Computed values

Compound	Space group	Method	Result
LiCoS4	P21/c	r2SCAN	average partial charge on lithium by Bader partitioning 0.88 e; average partial charge on cobalt by Bader partitioning 0.78 e; average partial charge on sulfur by Bader partitioning -0.42 e
CsCdRhBr6	P312	r2SCAN+rVV10	average partial charge on cesium by Bader partitioning 0.87 e; average partial charge on cadmium by Bader partitioning 1.07 e; average partial charge on rhodium by Bader partitioning 0.76 e; average partial charge on bromine by Bader partitioning -0.45 e
ZnIn2TeS3	P2/m	r2SCAN+rVV10	average partial charge on zinc by Bader partitioning 0.87 e; average partial charge on indium by Bader partitioning 1.25 e; average partial charge on tellurium by Bader partitioning -0.49 e; average partial charge on sulfur by Bader partitioning -0.96 e
MgTiAu6	C2/m	r2SCAN	average partial charge on magnesium by Bader partitioning 1.65 e; average partial charge on titanium by Bader partitioning 1.60 e; average partial charge on gold by Bader partitioning -0.54 e
HfNiIrAl	F-43m	r2SCAN	average partial charge on hafnium by Bader partitioning 1.70 e; average partial charge on nickel by Bader partitioning -0.64 e; average partial charge on iridium by Bader partitioning -2.84 e; average partial charge on aluminum by Bader partitioning 1.78 e
C9H14BrCl3	P-1	r2SCAN+rVV10	average partial charge on carbon by Bader partitioning 0.06 e; average partial charge on hydrogen by Bader partitioning 0.02 e; average partial charge on bromine by Bader partitioning -0.22 e; average partial charge on chlorine by Bader partitioning -0.20 e
Y2AgAu	P4/mmm	r2SCAN	average partial charge on yttrium by Bader partitioning 1.67 e; average partial charge on silver by Bader partitioning -1.50 e; average partial charge on gold by Bader partitioning -1.84 e
CaMg14Ga	Amm2	r2SCAN	average partial charge on calcium by Bader partitioning 1.17 e; average partial charge on magnesium by Bader partitioning 0.13 e; average partial charge on gallium by Bader partitioning -2.40 e
Ba2Pt2Sb	C2/c	r2SCAN+rVV10	average partial charge on barium by Bader partitioning 1.23 e; average partial charge on platinum by Bader partitioning -1.03 e; average partial charge on antimony by Bader partitioning -0.39 e
YAu3F12	R-3c	r2SCAN	average partial charge on yttrium by Bader partitioning 2.48 e; average partial charge on gold by Bader partitioning 1.59 e; average partial charge on fluorine by Bader partitioning -0.60 e
TaRuAu	I4mm	r2SCAN	average partial charge on tantalum by Bader partitioning 1.51 e; average partial charge on ruthenium by Bader partitioning -0.64 e; average partial charge on gold by Bader partitioning -0.87 e
MgV4O8	C2	r2SCAN+U	average partial charge on magnesium by Bader partitioning 1.76 e; average partial charge on vanadium by Bader partitioning 2.05 e; average partial charge on oxygen by Bader partitioning -1.25 e
Pd2ZrAl	P63/mmc	r2SCAN	average partial charge on palladium by Bader partitioning -1.69 e; average partial charge on zirconium by Bader partitioning 1.77 e; average partial charge on aluminum by Bader partitioning 1.61 e
NaPaNpSe4	Imma	r2SCAN+rVV10	average partial charge on sodium by Bader partitioning 0.86 e; average partial charge on protactinium by Bader partitioning 2.12 e; average partial charge on neptunium by Bader partitioning 1.82 e; average partial charge on selenium by Bader partitioning -1.20 e
Ga	Cmce	r2SCAN	average partial charge on gallium by Bader partitioning 0.00 e
C11H6O4	P-1	r2SCAN+rVV10	average partial charge on carbon by Bader partitioning 0.37 e; average partial charge on hydrogen by Bader partitioning 0.11 e; average partial charge on oxygen by Bader partitioning -1.17 e
GdPt2Si2	P4/nmm	r2SCAN	average partial charge on gadolinium by Bader partitioning 1.69 e; average partial charge on platinum by Bader partitioning -1.79 e; average partial charge on silicon by Bader partitioning 0.94 e
TiTaCAs	P-3m1	r2SCAN	average partial charge on titanium by Bader partitioning 1.60 e; average partial charge on tantalum by Bader partitioning 1.63 e; average partial charge on carbon by Bader partitioning -2.02 e; average partial charge on arsenic by Bader partitioning -1.21 e
Ba2Eu2ZnPtO8	Pnma	r2SCAN	average partial charge on barium by Bader partitioning 1.58 e; average partial charge on europium by Bader partitioning 2.02 e; average partial charge on zinc by Bader partitioning 1.32 e; average partial charge on platinum by Bader partitioning 1.50 e; average partial charge on oxygen by Bader partitioning -1.25 e
CsTlThTe3	P21/m	r2SCAN+rVV10	average partial charge on cesium by Bader partitioning 0.79 e; average partial charge on thallium by Bader partitioning 0.22 e; average partial charge on thorium by Bader partitioning 2.03 e; average partial charge on tellurium by Bader partitioning -1.01 e
Hg2NbCl5	I4mm	r2SCAN+rVV10	average partial charge on mercury by Bader partitioning 0.23 e; average partial charge on niobium by Bader partitioning 2.24 e; average partial charge on chlorine by Bader partitioning -0.54 e
CaY2	I4/mmm	r2SCAN	average partial charge on calcium by Bader partitioning 1.03 e; average partial charge on yttrium by Bader partitioning -0.29 e
In3UCl7	Cm	r2SCAN+U	average partial charge on indium by Bader partitioning 0.81 e; average partial charge on uranium by Bader partitioning 2.44 e; average partial charge on chlorine by Bader partitioning -0.70 e
CuZnGa	F-43m	r2SCAN	average partial charge on copper by Bader partitioning -0.45 e; average partial charge on zinc by Bader partitioning 0.24 e; average partial charge on gallium by Bader partitioning 0.21 e
MoCr3Pd12	P4/mmm	r2SCAN	average partial charge on molybdenum by Bader partitioning 1.07 e; average partial charge on chromium by Bader partitioning 1.00 e; average partial charge on palladium by Bader partitioning -0.34 e
La6N4Te	Cmcm	r2SCAN	average partial charge on lanthanum by Bader partitioning 1.46 e; average partial charge on nitrogen by Bader partitioning -1.83 e; average partial charge on tellurium by Bader partitioning -1.41 e
La2ScAl3	R-3m	r2SCAN	average partial charge on lanthanum by Bader partitioning 1.03 e; average partial charge on scandium by Bader partitioning 1.21 e; average partial charge on aluminum by Bader partitioning -1.09 e
Hf2ZrNi4As4	Pm	r2SCAN	average partial charge on hafnium by Bader partitioning 1.65 e; average partial charge on zirconium by Bader partitioning 1.60 e; average partial charge on nickel by Bader partitioning -0.22 e; average partial charge on arsenic by Bader partitioning -1.01 e
Ni2FeTe6	C2/m	r2SCAN+rVV10	average partial charge on nickel by Bader partitioning 0.07 e; average partial charge on iron by Bader partitioning 0.38 e; average partial charge on tellurium by Bader partitioning -0.09 e
La8Co2S	C2/m	r2SCAN	average partial charge on lanthanum by Bader partitioning 0.60 e; average partial charge on cobalt by Bader partitioning -1.65 e; average partial charge on sulfur by Bader partitioning -1.50 e
Pd5Pt2In2	C2/m	r2SCAN	average partial charge on palladium by Bader partitioning -0.17 e; average partial charge on platinum by Bader partitioning -0.44 e; average partial charge on indium by Bader partitioning 0.88 e
Tl2ZrSeS2	P21/m	r2SCAN+rVV10	average partial charge on thallium by Bader partitioning 0.58 e; average partial charge on zirconium by Bader partitioning 2.15 e; average partial charge on selenium by Bader partitioning -0.96 e; average partial charge on sulfur by Bader partitioning -1.17 e